Within EAM (force field), Co$_2$Pt$_2$Ni$_3$ intermetallic (R3m) is found to have a mean atomic volume of 12 Å3/atom. Within PBEsol, La4NP2Bi (Cmcm) (remark: doubtful: it relaxed to a cell whose proportions differ from the given one's by over 8%) is found to have an average DOS within approximately ±0.4 eV of the Fermi level of 0.247 states/eV per atom. Within r2SCAN+SOC, the (100) facet of VRuGa intermetallic (I4mm) (10.5 Å film) (remark: doubtful: it includes the strain energy of another functional's geometry) is found to have a surface energy σ of 2.4 J m⁻². The (100) surface of Mg3S2Se (Immm) (5.6 Å film) was studied in PBEsol, where its ionization potential (IP) equals 4.7 eV. Within TM, SrCaPtAl intermetallic (R3m) is found to have an average DOS within approximately ±0.2 eV of the Fermi level of 0.775 states/eV per atom and a mean Fermi velocity ⟨v$_F$⟩ of 4.347 10⁵ m/s. Within rVV10, a thin (11$\bar{2}$0)-oriented layer of ordered Mg$_{0.5}$Hg$_{0.5}$I (about 8 Å thick (on the ordered crystal's own axes), with Br for the outermost I) is found to have a theoretical energy band gap of 2.1 eV. The (100) facet of ScBiO$_3$ (scandium bismuth oxide) (Pnma) (8.8 Å film) was studied in SOGGA (remark: doubtful: it includes the strain energy of another functional's geometry), where its surface energy σ equals 1.0 J m⁻². Within PBEsol, the (100) facet of Cs$_2$PdS$_2$ (cesium palladium sulfide) (Cmc2$_1$) (3.7 Å film) is found to have a conduction band minimum below the vacuum level of 2.9 eV. Within HSE06, a beryllium atom occupying a gallium lattice site (BeGa) (4-fold site) in beta-gallia (1 in 16) is found to have a theoretical E$_{gap}$ (HOMO-LUMO) of 2.252 eV, a total spin moment m$_s$ of the cell of 1 μ_B and a maximum local spin moment of 0.810 μ_B. Within v2-sregTM, V$_2$Pt$_9$Ag intermetallic (P4/mmm) is found to have an average DOS within approximately ±0.4 eV of the Fermi level of 0.906 states/eV per atom, a spin polarization near E$_F$ of 28.90 % and a maximum local spin moment of 0.931 μ_B. The (001) surface of LiBa2AlS4 (P21/m) (15.6 Å film) was studied in optB88-vdW (remark: doubtful: it includes the strain energy of another functional's geometry), where its surface energy σ equals 0.7 J m⁻². Within HSE06, a thin (110)-oriented layer of TiTe$_4$ (titanium telluride) (about 14 Å thick, with Se for the outermost Te) is found to have a work function Φ of 4.7 eV.